Computed values

Mg2SiTe4 in I-4; r²SCAN+rVV10; bulk modulus B0 31 GPa
Ta4BaO11 in P6322; HSE06 hybrid DFT; theoretical VBM–CBM gap 5.0 eV
Zr4As3 in I-43d, (211) face; r2SCAN meta-GGA; surface energy γ 1.5 J/m2
beta-InSe in P63/mmc, interstitial H; r²SCAN+rVV10, against HSE06's band edges; donor ionization energy 0.49 eV; acceptor charge transition level referenced to the VBM 0.71 eV; depth of the defect's deepest level from the nearer band edge 0.49 eV; E_f(H_i⁺, EF = E_VBM) 1.18 eV
Bi4Pb2TlNi2 in Pmn21; r2SCAN meta-GGA; V/N 29 Å3/atom
Mg7H12F2 in P21/c, start: r²SCAN; G0W0 from r²SCAN; minimum direct gap from r²SCAN-based G₀W₀ 7.54 eV; difference between the direct and fundamental band gaps (G0W0 from r2SCAN) 0.35 eV
W3HfC4 in R3m; r2SCAN meta-GGA; elastic shear modulus 235 GPa; E 578 GPa
Ac3KGeTe3 in I4132; r²SCAN+rVV10; bulk modulus B0 40 GPa